Calculated properties

At the PBEsol level, randomly distributed substitutional Ta on Mo sites in Mo (space group #229) (N_defects/N_sites = 6.0/100) shows a typical Ta–Ta nearest-neighbor distance of 3.23 angstrom, a typical nearest-neighbor distance from Ta to Mo of 2.71 angstrom and a typical Mo–Mo nearest-neighbor distance of 2.69 angstrom.